DFT results

At the PBEsol+U level, Au2Fe3Ho [P6/mmm, No. 191] (cell parameters taken from HoFe3Cu2) shows a magnetic moment per atom of 1.58 μ_B/atom.
According to r2SCAN+rVV10, O1-NiO2 [P-3m1] has a conduction-band effective mass of 0.76 m0.
At the r2SCAN level, Fe6Pd5Ni [Immm] shows a lattice parameter along the a axis of 3.768 angstrom, a cell length b of 7.462 angstrom, a unit-cell parameter c of 11.35 angstrom, a density ρ of 9.637 g/cc and a mean nearest-neighbour (NN) spacing of 2.615 angstrom.
At the TASK level, Ga2N3P3Sb4 [P3m1, No. 156] shows a DOS near EF (about ±0.4 eV) of 0.345 states/eV per atom.